First-principles data

- LiBiCuO4 (Imma): r²SCAN density 6.62 g/cc, energy above the convex hull of competing phases 63 meV atom⁻¹, E_coh 3.87 eV/atom
- Zr3Nb2GaAl3 (Cmcm): r²SCAN density 6.12 g/cc, energy above the convex hull of competing phases 56 meV atom⁻¹, E_coh 5.30 eV/atom, DOS(EF) 0.70 per eV per atom